Calculated properties

| Formula | Space group | Case | Functional | Theoretical tensile strength [GPa] | Critical tensile strain ε_c at peak stress [%] |
|---|---|---|---|---|---|
| TiAl2NiO6 | R3 | along: 0 0 1 | r²SCAN | 37.6 | 14 |